tetragonal MgZr3N4 [#139], phosphorus-for-nitrogen substitution (next to 2 Mg and 4 Zr), 1 in every 20 substituted by DFT (LDA) (remark: doubtful: it includes the strain energy of another functional's geometry) => substitution energy 3.8 eV
trigonal MoMnGaC(11-20) surface [#164], t_film = 5.9 Å by PET-OMat-S (machine-learned potential) => surface energy 2.0 J/m²
Nb2AlC MAX phase [P63/mmc], Ag substituting for Al, 25% Ag by optB88-vdW => density of states within about 0.4 eV of the Fermi level 0.429 states/eV per atom
TaAlSi, (0001) film, about 11 Å thick, with Ga for the outermost Al by DFT-HSE06 => work function 3.9 eV
hexagonal Y3CuAl3Si2(10-10) surface [#189], t_film = 11.9 Å by DFT-HSE06 (remark: doubtful) => density of states within about 0.2 eV of the Fermi level 0.401 states/eV per atom
Pt3ZnPbSb [Amm2] by SevenNet-l3i5 (machine-learned potential) => bulk modulus 92 GPa
monoclinic K2PdCdHgCl8 [#8] by DFT-r2SCAN (remark: doubtful) => mean electron effective mass 2.71 electron masses
monoclinic Tl4Ga4S6TeSe [#8] by PET-OMAD-S (machine-learned potential) => volume 24 Å³ per atom